{"compound": "gas-phase DEA reaction IrFCl3 + e⁻ → IrCl3 + F⁻", "method": "CCSD(T)//ωB97X-D3(BJ)", "remark": "not checked against measurements", "E_th (thermochemical, 0 K) [eV]": -0.25}
{"compound": "gas-phase ion-pair formation e⁻ + AcOnBu → CH3CH2CH2CHOC(O)CH3⁺ + H⁻ + e⁻", "system": "parent molecule: butyl acetate", "method": "ωB97M-V//ωB97X-D3(BJ)", "remark": "not checked against measurements", "E_th (thermochemical, 0 K) [eV]": 9.79}